According to r²SCAN+D3(BJ), orthorhombic WMo$_2$NbSe$_8$ (space group Pmm2) has a calculated energy band gap of 0.00 eV. At the r²SCAN level, a (100)-oriented orthorhombic GaPd$_2$Sb surface (space group Pmn2$_1$) (5.6 Å film) shows a calculated energy band gap of 0.00 eV.